DFT results

compound & theory & depth of the first electron [eV] & correlation energy U [eV] & binding energy [eV] \\
\hline
fourfold-coordinated vacancy in HfO₂ at Δμ(O) = −1 eV & VASP (PBEsol, Makov-Payne) & 1.83 & 0.350 & 0.000 \\